r2SCAN+rVV10 gives triclinic CoIn<sub>3</sub>Al<sub>8</sub>Sb<sub>12</sub> (P1) a cell volume per atom of 30.1 Å3/atom. HSE06 predicts that cubic Ba<sub>2</sub>SrSeO<sub>6</sub> (Fm-3m) has a theoretical minimum direct energy gap of 4.57 eV and a theoretical band gap including spin-orbit coupling of 4.56 eV.